Simulation summary

compound & case & method & remark & result \\
\hline
interstitial C near the interface of SiO$_{2}$ with the polar 4H-SiC faces, (0001) and (000-1) & 4.5 Å into amorphous SiO$_{2}$ from interface 2 (C face, (000-1), of 4H-SiC), bonded to 1 O + 1 Si at charge +2 and to 1 O + 2 Si at charge -2 & hybrid DFT (HSE06) & one site in one model; includes a wider rearrangement of the stack; this method missed its lab check & transition level above valence band of 4H-SiC (+1/0) 0.46 eV; transition level below conduction band of 4H-SiC (+1/0) 2.67 eV; transition level above valence band of amorphous SiO2 (+1/0) 2.65 eV; transition level below conduction band of amorphous SiO2 (+1/0) 4.83 eV \\
V_C near the Al$_{2}$O$_{3}$/4H-SiC(0001) interface & interface 1: Al$_{2}$O$_{3}$ on Si-face 4H-SiC(0001), depth in SiC: 1.4 Å, nearest neighbors of site: 4 Si & TASK & one site in one model; one charge is only metastable; the defect moves or rebonds away from this site; not converged with the cell's size; the same calculation in HSE06 missed its lab check & transition level above valence band of 4H-SiC (+4/+2) -0.12 eV; transition level above valence band of 4H-SiC (+3/+2) -0.26 eV \\